Calculated properties

According to r2SCAN+U, CdNpVO₆ (C2/c) has a ⟨V_Bader⟩(Cd) of 14.8 Å³, a ⟨V_Bader⟩(Np) of 16.8 Å³, a ⟨V_Bader⟩(V) of 7.4 Å³ and a ⟨V_Bader⟩(O) of 14.9 Å³.

At the DFT-r2SCAN level, Ti₃Zn₂In (P4/mmm) shows a ⟨V_Bader⟩(Ti) of 12.8 Å³, a ⟨V_Bader⟩(Zn) of 19.1 Å³ and a ⟨V_Bader⟩(In) of 23.6 Å³.

According to DFT-r2SCAN, BiNb₃(PO₄)₆ (R3) has a ⟨V_Bader⟩(Bi) of 17.5 Å³, a ⟨V_Bader⟩(Nb) of 8.9 Å³, a ⟨V_Bader⟩(P) of 2.8 Å³ and a ⟨V_Bader⟩(O) of 16.7 Å³.

At the DFT-r2SCAN level, Ni2Cu5Zn2 (Cm) shows a ⟨V_Bader⟩(Ni) of 11.8 Å³, a ⟨V_Bader⟩(Cu) of 11.6 Å³ and a ⟨V_Bader⟩(Zn) of 11.2 Å³.

According to DFT-r2SCAN, CaLa₂Mg₅ (I4/mmm) has a ⟨V_Bader⟩(Ca) of 17.2 Å³, a ⟨V_Bader⟩(La) of 32.5 Å³ and a ⟨V_Bader⟩(Mg) of 29.8 Å³.

According to r2SCAN+rVV10, K₆Br₅Cl (C2/m) has a ⟨V_Bader⟩(K) of 21.8 Å³, a ⟨V_Bader⟩(Br) of 47.5 Å³ and a ⟨V_Bader⟩(Cl) of 41.4 Å³.

At the DFT-r2SCAN level, BaAg₂S₂ (P-3m1) shows a ⟨V_Bader⟩(Ag) of 21.4 Å³, a ⟨V_Bader⟩(Ba) of 25.6 Å³ and a ⟨V_Bader⟩(S) of 26.1 Å³.

At the r2SCAN+rVV10 level, C12H12N4 (P21/c) shows a ⟨V_Bader⟩(C) of 8.3 Å³, a ⟨V_Bader⟩(H) of 6.5 Å³ and a ⟨V_Bader⟩(N) of 14.5 Å³.